Calculated properties

DFT (PBE) run on HfSn₂S₅Se in P3m1, Cl_Se, substitution level 1/4 (remark: doubtful) finished: theoretical widest gap in the density of states around E_F = 0.834 eV
vdW-DF-cx run on ordered InSe₀.₅S₀.₅, sheet finished: theoretical widest gap in the density of states around E_F = 1.915 eV, theoretical energy separation between the highest filled and lowest empty states = 1.915 eV